According to r²SCAN, orthorhombic ordered W$_{0.75}$Mo$_{0.25}$(010) [No. 65] (d$_{slab}$ = 4.4 Å) has a WF of 4.57 eV.
At the GGA-PBE level, tetragonal Ge$_{3}$C(100) [No. 115] (d$_{slab}$ = 16.3 Å) shows a WF of 4.32 eV.